First-principles data

TiNi3Zn2 (space group P-3m1), (10-10) surface, 10.6 Å film; DFT-PBEsol; density of states N(E) averaged over approximately EF ± 0.2 eV 0.706 states/eV per atom
(100)-oriented orthorhombic Fe3 Ir1 surface (space group #59), 8.0 Å thick film; DFT (LDA) (remark: doubtful); density of states N(E) averaged over approximately EF ± 0.2 eV 1.312 states/eV per atom; spin polarization near EF -15.64 %; highest spin moment of any atom 1.993 Bohr magnetons